Crystal, Space group, Functional, N(E_F) including spin-orbit coupling [per eV per atom], Atomization energy per atom with SOC [eV atom⁻¹]
TiTaP2, P-3m1, r2SCAN meta-GGA, 0.68, 5.80